DFT results

freestanding (010)-oriented Hf0.5Zr0.5O2 thin film 6 cation layers thick, cut from the ferroelectric orthorhombic Pca2_1 phase, [001] polar axis, layer-by-layer Hf/Zr ordering, peroxide-type O adsorption on both faces (2 added O per face per 27 Å²) | one-shot HSE06 on r2SCAN+rVV10 orbitals and geometries (remark: not checked against measurements; the k-mesh can miss a band edge) | ionisation energy (face with the higher vacuum level) 8.77 eV | ionisation energy (face with the lower vacuum level) 7.60 eV | electron affinity (face with the higher vacuum level) 4.46 eV | electron affinity (face with the lower vacuum level) 3.30 eV